Computed values

tetragonal Cu₂CdGeO₄ (I4mm) | PBEsol | electronic density of states near the Fermi level (within about 0.2 eV): 0.374 states/eV per atom